Simulation summary

Compound, Space group, Case, Method, Formation energy E_f [eV]
AlCuInO4, #160, "neutral Al on the Cu site, 28-atom cell, from the pure elements", SevenNet-l3i5 (machine-learned potential), -6.32
As3In4P, #156, "neutral As monovacancy (site 2 of 3), 32-atom cell, from the pure elements", DFT (PBE), 2.26